Within PBE0@PBE, tetragonal zirconium(IV) oxide(100) (thickness t = 7.2 Å) is found to have a calculated band gap of 6.1 eV. In experiments on bulk ZrO2 (tetragonal, P42/nmc), the band gap is 5.8 eV.

ordered Ga0.2Al0.8As(100) (Imm2) (thickness t = 4.1 Å) was studied in HSE06@PBE, where its calculated band gap equals 2.6 eV.

Within GLLB-SC, the (11-20) surface of PbSnSSe (R3m) (6.4 Å film) is found to have a calculated band gap of 1.0 eV.

A free-standing 2D crystal of Ge2P2Te (P-3m1) (N = 3 layers) was studied in rSCAN, where its calculated band gap equals 0.0 eV.

Within DFT (PBEsol), TaNSe(010) (P21/c) (thickness t = 11.5 Å) (remark: doubtful: the gap is so narrow that the bands may be crossed or inverted) is found to have a calculated band gap of 0.0 eV.

ordered Sn0.75Ge0.25O (P21) was studied in PBE0@PBE, where its calculated band gap equals 2.9 eV.

Within PBE0@PBE, HfZrGe4Si2O16 (C2/m) is found to have a calculated band gap of 4.4 eV.

BaCd2CTe (P3m1) was studied in r2SCAN meta-GGA, where its calculated band gap equals 0.2 eV.

Within HSE06 hybrid DFT, Ge2Sc2Se2Te3 (Cm) is found to have a calculated band gap of 0.8 eV.

Within r2SCAN meta-GGA, a free-standing 2D crystal of 2H-tungsten(IV) telluride (layer number N = 1) is found to have a calculated band gap of 1.2 eV. When WTe2 (1T', 6-layer polytype) is measured, the band gap is 0.06 eV (quantum spin Hall monolayer on bilayer graphene/6H-SiC, ARPES).

Within TPSS, Sr2Br2ClI (P3m1) is found to have a calculated band gap of 3.5 eV.

D019 MoCo3(0001) (thickness t = 6.1 Å) was studied in DFT (PBE), where its calculated band gap equals 0.0 eV.

Within DFT (PBEsol), ZrTi2N3(001) (Immm) (thickness t = 18.4 Å) is found to have a calculated band gap of 0.0 eV.

Mo2CSi(100) (Pmn21) (thickness t = 6.0 Å) was studied in DFT-LDA, where its calculated band gap equals 0.0 eV.

ordered AlP0.6As0.4(11-20) (R3m) (thickness t = 4.0 Å) was studied in DFT-LDA, where its calculated band gap equals 2.1 eV.

Within PBE0@PBE, the (110) surface of Rb2ClBr (P4/mmm) (14.5 Å film) is found to have a calculated band gap of 5.8 eV.